Formula; Space group; System; Functional; Largest local d moment surviving at long times in the paramagnet [μ_B]; Largest equal-time local magnetic moment of any d shell [μ_B]
TiCl2 (titanium dichloride); Cm; -; PBEsol+DMFT; 0.000; 1.548
GaO2Pd; P6_3/mmc; neutral V(Ga) defect, 32-atom cell; PBEsol+DMFT; 0.109; 0.925
MnCoGe; P63/mmc; -; PBEsol+DMFT; 2.752; 3.095
(111) L12 MnPd3 surface; -; 11.1 Å film; PBEsol+DMFT; 4.190; 4.255
kotulskite (palladium monotelluride); P6_3/mmc; neutral V(Pd) defect, 32-atom cell; PBEsol+DMFT; 0.032; 0.768
K2Pd3Te4; Fmmm; (001) surface, 13.5 Å film; PBEsol+DMFT; 0.016; 0.710
(100) AlCaIr2Nb surface; I-4m2; 4.1 Å film; PBEsol+DMFT; 0.356; 1.777
layered lithium niobite; -; In(Li) defect, 1 in 8; PBEsol+DMFT; 0.024; 1.517